Crystal, Symmetry, Theory, Remark, Highest Γ-point phonon frequency [cm^-1]
W2AlPt, "Pmmm, #47", MACE-MPA-0 (machine-learned potential), without LO-TO splitting, 255
YZrNO2, "I2_12_12_1, #24", DFT-PBEsol, without LO-TO splitting, 821